Relaxed structures from a DFT study of AlH(Me-amd) adsorbed on Al/Cu-terminated η2-CuAl(001) (axes b < c < a)

They can include metastable forms and reference structures, such as a clean host or a free molecule. Learned potentials proposed many of the starting structures, and made any amorphous part.

A slab (Al61C4Cu55H10N2), relaxed in rev-vdW-DF2 with the first 80 atoms held:
132
Lattice="11.861 0 0 -5.7262 10.3872 0 0 0 30" pbc="T T F"
Al 3.222 1.439 6
Cu 5.719 1.651 6.026
Al -0.295 3.516 6
Cu 2.202 3.728 6.026
Al 8.048 5.594 6
Cu -1.315 5.806 6.026
Al 4.531 7.671 6
Cu 7.028 7.883 6.026
Al 1.013 9.749 6
Cu 3.511 9.961 6.026
Al 8.217 1.863 6.053
Al 4.699 3.94 6.053
Al 1.182 6.018 6.053
Al -2.335 8.095 6.053
Al 6.008 10.173 6.053
Cu 1.074 1.818 7.314
Cu 9.417 3.895 7.314
Cu 5.9 5.973 7.314
Cu 2.382 8.05 7.314
Cu -1.135 10.128 7.314
Cu 10.333 1.429 7.399
Cu 6.815 3.507 7.399
Cu 3.298 5.584 7.399
Cu -0.219 7.662 7.399
Cu -3.737 9.739 7.399
Al 5.745 1.694 8.638
Al 2.228 3.772 8.638
Al -1.29 5.849 8.638
Al 7.054 7.926 8.638
Al 3.536 10.004 8.638
Al 2.954 0.985 8.86
Al -0.563 3.063 8.86
Al 7.78 5.14 8.86
Al 4.263 7.217 8.86
Al 0.745 9.295 8.86
Al 0.163 0.276 9.083
Al 8.507 2.353 9.083
Al 4.989 4.431 9.083
Al 1.472 6.508 9.083
Al -2.046 8.586 9.083
Cu 7.436 0.541 10.321
Cu 3.919 2.618 10.321
Cu 0.401 4.696 10.321
Cu -3.116 6.773 10.321
Cu 5.227 8.851 10.321
Cu 4.834 0.152 10.406
Cu 1.317 2.229 10.406
Cu -2.201 4.307 10.406
Cu 6.143 6.384 10.406
Cu 2.625 8.462 10.406
Al 9.552 0.107 11.668
Cu 0.189 0.319 11.694
Al 2.686 0.531 11.72
Al 6.035 2.185 11.668
Cu 8.532 2.397 11.694
Al -0.832 2.608 11.72
Al 2.517 4.262 11.668
Cu 5.015 4.474 11.694
Al 7.512 4.686 11.72
Al -1 6.34 11.668
Cu 1.497 6.551 11.694
Al 3.995 6.763 11.72
Al -4.518 8.417 11.668
Cu -2.02 8.629 11.694
Al 0.477 8.841 11.72
Cu 7.404 0.486 12.982
Cu 3.886 2.564 12.982
Cu 0.369 4.641 12.982
Cu -3.148 6.718 12.982
Cu 5.195 8.796 12.982
Cu 4.802 0.097 13.067
Cu 1.284 2.175 13.067
Cu -2.233 4.252 13.067
Cu 6.111 6.33 13.067
Cu 2.593 8.407 13.067
Al 0.214 0.362 14.305
Al 8.557 2.44 14.305
Al 5.04 4.517 14.305
Al 1.523 6.595 14.305
Al -1.995 8.672 14.305
Al 5.783 1.758 14.53
Al 2.269 3.853 14.535
Al 3.587 10.079 14.535
Al -1.222 5.864 14.554
Al 7.034 7.993 14.553
Al 2.99 1.039 14.748
Al 7.786 5.149 14.706
Al 0.775 9.353 14.748
Al -0.503 3.094 14.762
Al 4.261 7.285 14.762
Cu -2.901 7.136 15.934
Cu 6.727 3.357 16.037
Cu -0.322 7.546 16.028
Cu -3.788 9.593 16.028
Cu 10.237 1.312 16.088
Cu 3.243 5.443 16.088
Cu 7.685 0.977 16.192
Cu 4.181 3.046 16.192
Cu 0.647 5.178 16.244
Cu 5.532 9.298 16.244
Al 0.584 1.016 17.095
Al 8.929 3.126 17.148
Al 5.463 5.174 17.148
Al 1.918 7.234 17.095
Cu 3.027 1.097 17.249
Cu 7.86 5.275 17.185
Cu 0.809 9.412 17.249
Al 5.448 1.192 17.262
Cu -0.509 3.301 17.269
Al 1.989 3.382 17.3
Cu 4.446 7.38 17.268
Al 3.311 9.606 17.301
Al -1.527 5.713 17.508
Al 7.05 7.653 17.508
Al -1.77 9.051 17.466
C -2.35 8.071 19.205
N -1.805 6.616 19.253
N -3.887 7.846 19.253
Al 8.236 5.912 19.474
H 0.203 6.902 19.945
H -4.608 9.742 19.943
H -0.466 5.266 20.143
H 6.144 8.366 20.141
C -0.712 6.338 20.204
C -4.66 8.669 20.202
C -1.871 8.882 20.402
H -0.779 9.001 20.357
H -2.295 9.896 20.357
H 7.854 5.265 20.886
H -0.983 6.563 21.246
H -4.332 8.54 21.244
H -2.13 8.445 21.382

A slab (Al61C4Cu55H10N2), relaxed in rev-vdW-DF2 with the first 80 atoms held:
132
Lattice="11.861 0 0 -5.7262 10.3872 0 0 0 30" pbc="T T F"
Al 3.222 1.439 6
Cu 5.719 1.651 6.026
Al -0.295 3.516 6
Cu 2.202 3.728 6.026
Al 8.048 5.594 6
Cu -1.315 5.806 6.026
Al 4.531 7.671 6
Cu 7.028 7.883 6.026
Al 1.013 9.749 6
Cu 3.511 9.961 6.026
Al 8.217 1.863 6.053
Al 4.699 3.94 6.053
Al 1.182 6.018 6.053
Al -2.335 8.095 6.053
Al 6.008 10.173 6.053
Cu 1.074 1.818 7.314
Cu 9.417 3.895 7.314
Cu 5.9 5.973 7.314
Cu 2.382 8.05 7.314
Cu -1.135 10.128 7.314
Cu 10.333 1.429 7.399
Cu 6.815 3.507 7.399
Cu 3.298 5.584 7.399
Cu -0.219 7.662 7.399
Cu -3.737 9.739 7.399
Al 5.745 1.694 8.638
Al 2.228 3.772 8.638
Al -1.29 5.849 8.638
Al 7.054 7.926 8.638
Al 3.536 10.004 8.638
Al 2.954 0.985 8.86
Al -0.563 3.063 8.86
Al 7.78 5.14 8.86
Al 4.263 7.217 8.86
Al 0.745 9.295 8.86
Al 0.163 0.276 9.083
Al 8.507 2.353 9.083
Al 4.989 4.431 9.083
Al 1.472 6.508 9.083
Al -2.046 8.586 9.083
Cu 7.436 0.541 10.321
Cu 3.919 2.618 10.321
Cu 0.401 4.696 10.321
Cu -3.116 6.773 10.321
Cu 5.227 8.851 10.321
Cu 4.834 0.152 10.406
Cu 1.317 2.229 10.406
Cu -2.201 4.307 10.406
Cu 6.143 6.384 10.406
Cu 2.625 8.462 10.406
Al 9.552 0.107 11.668
Cu 0.189 0.319 11.694
Al 2.686 0.531 11.72
Al 6.035 2.185 11.668
Cu 8.532 2.397 11.694
Al -0.832 2.608 11.72
Al 2.517 4.262 11.668
Cu 5.015 4.474 11.694
Al 7.512 4.686 11.72
Al -1 6.34 11.668
Cu 1.497 6.551 11.694
Al 3.995 6.763 11.72
Al -4.518 8.417 11.668
Cu -2.02 8.629 11.694
Al 0.477 8.841 11.72
Cu 7.404 0.486 12.982
Cu 3.886 2.564 12.982
Cu 0.369 4.641 12.982
Cu -3.148 6.718 12.982
Cu 5.195 8.796 12.982
Cu 4.802 0.097 13.067
Cu 1.284 2.175 13.067
Cu -2.233 4.252 13.067
Cu 6.111 6.33 13.067
Cu 2.593 8.407 13.067
Al 0.214 0.362 14.305
Al 8.557 2.44 14.305
Al 5.04 4.517 14.305
Al 1.523 6.595 14.305
Al -1.995 8.672 14.305
Al -1.257 5.921 14.526
Al 7.092 7.992 14.542
Al 3.574 10.071 14.528
Al 5.774 1.752 14.559
Al 2.251 3.774 14.626
Al 2.987 1.019 14.73
Al -0.581 3.122 14.729
Al 7.804 5.188 14.745
Al 4.292 7.268 14.744
Al 0.794 9.326 14.742
Cu 3.247 5.446 16.049
Cu 10.256 1.288 16.058
Cu 6.711 3.389 16.081
Cu 0.646 5.14 16.135
Cu -0.299 7.528 16.065
Cu -3.816 9.612 16.08
Cu 7.691 0.983 16.175
Cu 4.2 3.056 16.187
Cu -2.856 7.233 16.179
Cu 5.496 9.3 16.187
Al 8.935 3.102 17.044
Al 0.628 1.073 17.083
Al 1.902 7.193 17.128
Al -1.591 9.348 17.105
Cu 3.081 1.17 17.218
Cu -0.5 3.236 17.237
Cu 7.868 5.311 17.237
Cu 4.354 7.374 17.242
Cu 0.859 9.428 17.249
Al -1.514 5.488 17.316
Al 6.802 7.511 17.296
Al 3.31 9.618 17.307
Al 5.365 5.087 17.398
Al 5.62 1.323 17.475
Al 1.913 3.578 17.566
Al 3.947 3.024 18.942
H 4.902 4.486 19.016
H 7.307 3.297 19.365
N 5.699 1.955 19.451
H 7.798 1.626 19.769
C 7.022 2.395 19.927
C 4.938 1.204 20.334
N 3.685 1.585 20.278
H -0.069 9.61 20.398
H -3.221 10.226 20.52
H 1.646 1.397 20.62
C 2.574 0.875 20.887
H 6.985 2.663 20.995
C 5.489 0.059 21.106
H 6.467 0.303 21.542
H -0.918 10.11 21.897
H 2.664 0.86 21.985

A slab (Al61C4Cu55H10N2), relaxed in rev-vdW-DF2 with the first 80 atoms held:
132
Lattice="11.861 0 0 -5.7262 10.3872 0 0 0 30" pbc="T T F"
Al 3.222 1.439 6
Cu 5.719 1.651 6.026
Al -0.295 3.516 6
Cu 2.202 3.728 6.026
Al 8.048 5.594 6
Cu -1.315 5.806 6.026
Al 4.531 7.671 6
Cu 7.028 7.883 6.026
Al 1.013 9.749 6
Cu 3.511 9.961 6.026
Al 8.217 1.863 6.053
Al 4.699 3.94 6.053
Al 1.182 6.018 6.053
Al -2.335 8.095 6.053
Al 6.008 10.173 6.053
Cu 1.074 1.818 7.314
Cu 9.417 3.895 7.314
Cu 5.9 5.973 7.314
Cu 2.382 8.05 7.314
Cu -1.135 10.128 7.314
Cu 10.333 1.429 7.399
Cu 6.815 3.507 7.399
Cu 3.298 5.584 7.399
Cu -0.219 7.662 7.399
Cu -3.737 9.739 7.399
Al 5.745 1.694 8.638
Al 2.228 3.772 8.638
Al -1.29 5.849 8.638
Al 7.054 7.926 8.638
Al 3.536 10.004 8.638
Al 2.954 0.985 8.86
Al -0.563 3.063 8.86
Al 7.78 5.14 8.86
Al 4.263 7.217 8.86
Al 0.745 9.295 8.86
Al 0.163 0.276 9.083
Al 8.507 2.353 9.083
Al 4.989 4.431 9.083
Al 1.472 6.508 9.083
Al -2.046 8.586 9.083
Cu 7.436 0.541 10.321
Cu 3.919 2.618 10.321
Cu 0.401 4.696 10.321
Cu -3.116 6.773 10.321
Cu 5.227 8.851 10.321
Cu 4.834 0.152 10.406
Cu 1.317 2.229 10.406
Cu -2.201 4.307 10.406
Cu 6.143 6.384 10.406
Cu 2.625 8.462 10.406
Al 9.552 0.107 11.668
Cu 0.189 0.319 11.694
Al 2.686 0.531 11.72
Al 6.035 2.185 11.668
Cu 8.532 2.397 11.694
Al -0.832 2.608 11.72
Al 2.517 4.262 11.668
Cu 5.015 4.474 11.694
Al 7.512 4.686 11.72
Al -1 6.34 11.668
Cu 1.497 6.551 11.694
Al 3.995 6.763 11.72
Al -4.518 8.417 11.668
Cu -2.02 8.629 11.694
Al 0.477 8.841 11.72
Cu 7.404 0.486 12.982
Cu 3.886 2.564 12.982
Cu 0.369 4.641 12.982
Cu -3.148 6.718 12.982
Cu 5.195 8.796 12.982
Cu 4.802 0.097 13.067
Cu 1.284 2.175 13.067
Cu -2.233 4.252 13.067
Cu 6.111 6.33 13.067
Cu 2.593 8.407 13.067
Al 0.214 0.362 14.305
Al 8.557 2.44 14.305
Al 5.04 4.517 14.305
Al 1.523 6.595 14.305
Al -1.995 8.672 14.305
Al 5.784 1.761 14.519
Al 2.269 3.826 14.52
Al 7.105 8.014 14.501
Al 3.567 10.058 14.535
Al -1.29 5.881 14.625
Al 2.983 1.021 14.728
Al -0.519 3.077 14.735
Al 7.754 5.197 14.737
Al 4.303 7.261 14.732
Al 0.762 9.336 14.757
Cu 3.22 5.444 16.034
Cu 10.229 1.285 16.067
Cu 6.731 3.347 16.067
Cu 0.627 5.12 16.095
Cu -2.868 7.192 16.137
Cu -0.33 7.543 16.15
Cu -3.786 9.589 16.071
Cu 7.671 0.945 16.18
Cu 4.175 3.054 16.153
Cu 5.49 9.294 16.155
Al 0.586 1.01 17.064
Al 8.926 3.067 17.136
Al 5.394 5.118 17.127
Cu 3.015 1.174 17.209
Cu -0.48 3.22 17.231
Cu 7.854 5.271 17.236
Al 1.981 7.148 17.245
Cu 4.401 7.367 17.228
Al 6.834 7.504 17.234
Al 5.456 1.226 17.25
Al 1.989 3.432 17.301
Cu 0.789 9.405 17.283
Al 3.284 9.574 17.295
Al -1.796 9.242 17.542
Al -1.557 5.461 17.578
Al -0.151 7.196 18.759
H 1.468 6.631 18.864
H -4.256 9.065 19.165
N -2.184 9.041 19.497
C -3.54 9.375 19.94
H 2.042 0.073 20.086
N -0.09 8.439 20.204
C -1.226 9.097 20.438
H 1.921 8.051 20.607
H -3.802 8.844 20.869
C 1.096 8.632 21.037
H 1.41 9.688 21.058
H 3.733 0.405 21.516
C -1.445 9.862 21.713
H 0.935 8.284 22.07
H -0.498 10.107 22.203
H -2.046 9.268 22.42

A slab (Al61C4Cu55H10N2), relaxed in rev-vdW-DF2 with the first 80 atoms held:
132
Lattice="11.861 0 0 -5.7262 10.3872 0 0 0 30" pbc="T T F"
Al 3.222 1.439 6
Cu 5.719 1.651 6.026
Al -0.295 3.516 6
Cu 2.202 3.728 6.026
Al 8.048 5.594 6
Cu -1.315 5.806 6.026
Al 4.531 7.671 6
Cu 7.028 7.883 6.026
Al 1.013 9.749 6
Cu 3.511 9.961 6.026
Al 8.217 1.863 6.053
Al 4.699 3.94 6.053
Al 1.182 6.018 6.053
Al -2.335 8.095 6.053
Al 6.008 10.173 6.053
Cu 1.074 1.818 7.314
Cu 9.417 3.895 7.314
Cu 5.9 5.973 7.314
Cu 2.382 8.05 7.314
Cu -1.135 10.128 7.314
Cu 10.333 1.429 7.399
Cu 6.815 3.507 7.399
Cu 3.298 5.584 7.399
Cu -0.219 7.662 7.399
Cu -3.737 9.739 7.399
Al 5.745 1.694 8.638
Al 2.228 3.772 8.638
Al -1.29 5.849 8.638
Al 7.054 7.926 8.638
Al 3.536 10.004 8.638
Al 2.954 0.985 8.86
Al -0.563 3.063 8.86
Al 7.78 5.14 8.86
Al 4.263 7.217 8.86
Al 0.745 9.295 8.86
Al 0.163 0.276 9.083
Al 8.507 2.353 9.083
Al 4.989 4.431 9.083
Al 1.472 6.508 9.083
Al -2.046 8.586 9.083
Cu 7.436 0.541 10.321
Cu 3.919 2.618 10.321
Cu 0.401 4.696 10.321
Cu -3.116 6.773 10.321
Cu 5.227 8.851 10.321
Cu 4.834 0.152 10.406
Cu 1.317 2.229 10.406
Cu -2.201 4.307 10.406
Cu 6.143 6.384 10.406
Cu 2.625 8.462 10.406
Al 9.552 0.107 11.668
Cu 0.189 0.319 11.694
Al 2.686 0.531 11.72
Al 6.035 2.185 11.668
Cu 8.532 2.397 11.694
Al -0.832 2.608 11.72
Al 2.517 4.262 11.668
Cu 5.015 4.474 11.694
Al 7.512 4.686 11.72
Al -1 6.34 11.668
Cu 1.497 6.551 11.694
Al 3.995 6.763 11.72
Al -4.518 8.417 11.668
Cu -2.02 8.629 11.694
Al 0.477 8.841 11.72
Cu 7.404 0.486 12.982
Cu 3.886 2.564 12.982
Cu 0.369 4.641 12.982
Cu -3.148 6.718 12.982
Cu 5.195 8.796 12.982
Cu 4.802 0.097 13.067
Cu 1.284 2.175 13.067
Cu -2.233 4.252 13.067
Cu 6.111 6.33 13.067
Cu 2.593 8.407 13.067
Al 0.214 0.362 14.305
Al 8.557 2.44 14.305
Al 5.04 4.517 14.305
Al 1.523 6.595 14.305
Al -1.995 8.672 14.305
Al -1.262 5.929 14.522
Al 7.096 7.999 14.546
Al 3.583 10.077 14.515
Al 5.773 1.715 14.573
Al 2.236 3.8 14.599
Al -0.585 3.115 14.723
Al 7.804 5.2 14.749
Al 0.798 9.317 14.733
Al 2.991 1.033 14.783
Al 4.293 7.263 14.755
Cu 6.71 3.386 16.038
Cu 10.26 1.272 16.07
Cu 4.181 3.024 16.075
Cu 0.622 5.156 16.122
Cu 3.245 5.423 16.09
Cu -0.321 7.543 16.07
Cu -3.8 9.618 16.098
Cu 7.677 0.987 16.166
Cu -2.871 7.227 16.183
Cu 5.505 9.28 16.193
Al 8.926 3.089 17.048
Al 0.648 1.067 17.104
Al 1.881 7.224 17.095
Cu -0.501 3.23 17.211
Cu 7.853 5.284 17.249
Al -1.593 9.36 17.151
Cu 0.828 9.482 17.233
Cu 3.127 1.186 17.331
Al -1.528 5.48 17.31
Cu 4.351 7.328 17.256
Al 6.78 7.459 17.287
Al 3.301 9.592 17.251
Al 5.341 4.947 17.422
Al 1.925 3.592 17.499
Al 5.617 1.447 17.593
Al 3.515 2.727 19.236
N 5.03 4.111 19.332
N 6.33 2.181 19.35
H 7.172 0.301 19.703
H 8.358 1.619 19.767
C 6.119 3.39 19.827
H 3.629 5.605 19.785
C 7.322 1.339 20.031
C 4.575 5.232 20.202
H 5.29 6.069 20.209
H 3.479 2.293 20.787
H 8.003 3.575 20.849
H 7.053 5.075 20.767
C 6.989 3.988 20.891
H 7.201 1.389 21.123
H 4.395 4.883 21.231
H 6.576 3.785 21.894

A slab (Al61C4Cu55H10N2), relaxed in rev-vdW-DF2 with the first 80 atoms held:
132
Lattice="11.861 0 0 -5.7262 10.3872 0 0 0 30" pbc="T T F"
Al 3.222 1.439 6
Cu 5.719 1.651 6.026
Al -0.295 3.516 6
Cu 2.202 3.728 6.026
Al 8.048 5.594 6
Cu -1.315 5.806 6.026
Al 4.531 7.671 6
Cu 7.028 7.883 6.026
Al 1.013 9.749 6
Cu 3.511 9.961 6.026
Al 8.217 1.863 6.053
Al 4.699 3.94 6.053
Al 1.182 6.018 6.053
Al -2.335 8.095 6.053
Al 6.008 10.173 6.053
Cu 1.074 1.818 7.314
Cu 9.417 3.895 7.314
Cu 5.9 5.973 7.314
Cu 2.382 8.05 7.314
Cu -1.135 10.128 7.314
Cu 10.333 1.429 7.399
Cu 6.815 3.507 7.399
Cu 3.298 5.584 7.399
Cu -0.219 7.662 7.399
Cu -3.737 9.739 7.399
Al 5.745 1.694 8.638
Al 2.228 3.772 8.638
Al -1.29 5.849 8.638
Al 7.054 7.926 8.638
Al 3.536 10.004 8.638
Al 2.954 0.985 8.86
Al -0.563 3.063 8.86
Al 7.78 5.14 8.86
Al 4.263 7.217 8.86
Al 0.745 9.295 8.86
Al 0.163 0.276 9.083
Al 8.507 2.353 9.083
Al 4.989 4.431 9.083
Al 1.472 6.508 9.083
Al -2.046 8.586 9.083
Cu 7.436 0.541 10.321
Cu 3.919 2.618 10.321
Cu 0.401 4.696 10.321
Cu -3.116 6.773 10.321
Cu 5.227 8.851 10.321
Cu 4.834 0.152 10.406
Cu 1.317 2.229 10.406
Cu -2.201 4.307 10.406
Cu 6.143 6.384 10.406
Cu 2.625 8.462 10.406
Al 9.552 0.107 11.668
Cu 0.189 0.319 11.694
Al 2.686 0.531 11.72
Al 6.035 2.185 11.668
Cu 8.532 2.397 11.694
Al -0.832 2.608 11.72
Al 2.517 4.262 11.668
Cu 5.015 4.474 11.694
Al 7.512 4.686 11.72
Al -1 6.34 11.668
Cu 1.497 6.551 11.694
Al 3.995 6.763 11.72
Al -4.518 8.417 11.668
Cu -2.02 8.629 11.694
Al 0.477 8.841 11.72
Cu 7.404 0.486 12.982
Cu 3.886 2.564 12.982
Cu 0.369 4.641 12.982
Cu -3.148 6.718 12.982
Cu 5.195 8.796 12.982
Cu 4.802 0.097 13.067
Cu 1.284 2.175 13.067
Cu -2.233 4.252 13.067
Cu 6.111 6.33 13.067
Cu 2.593 8.407 13.067
Al 0.214 0.362 14.305
Al 8.557 2.44 14.305
Al 5.04 4.517 14.305
Al 1.523 6.595 14.305
Al -1.995 8.672 14.305
Al 5.795 1.765 14.521
Al 2.283 3.835 14.521
Al -1.259 5.927 14.528
Al 7.087 7.994 14.53
Al 3.566 10.059 14.571
Al 2.994 1.041 14.747
Al 7.813 5.193 14.744
Al 4.309 7.25 14.743
Al 0.751 9.349 14.74
Al -0.528 3.121 14.81
Cu 6.737 3.377 16.05
Cu 3.21 5.454 16.069
Cu -0.295 7.516 16.081
Cu -3.806 9.598 16.056
Cu 7.716 0.972 16.181
Cu 10.21 1.309 16.151
Cu 4.193 3.067 16.17
Cu 0.657 5.133 16.167
Cu -2.851 7.222 16.181
Cu 5.469 9.311 16.185
Al 0.669 1.086 16.953
Al 5.418 5.158 17.107
Al 1.917 7.256 17.139
Al -1.608 9.317 17.107
Cu 7.857 5.329 17.247
Cu 4.364 7.379 17.243
Cu 0.847 9.455 17.229
Cu 3.081 1.16 17.251
Al 5.541 1.316 17.293
Al 2.048 3.431 17.345
Al -1.55 5.424 17.3
Al 6.821 7.567 17.314
Al 8.805 3.085 17.37
Cu -0.425 3.249 17.369
Al 3.338 9.644 17.502
Al 10.438 1.614 18.831
H 8.856 2.466 19.004
N 3.681 10.327 19.411
H 7.385 0.431 19.69
N 11.541 0.315 19.885
H -4.232 9.609 19.872
H 1.638 0.975 20.14
C 4.827 9.858 20.06
C 2.456 10.298 20.238
C 1.031 0.091 20.372
H 2.115 9.266 20.424
H 4.156 7.872 20.456
H 5.861 8.173 20.893
C 4.855 8.61 20.873
H 8.35 0.423 21.2
H -4.688 10.31 21.461
H 4.554 8.824 21.915
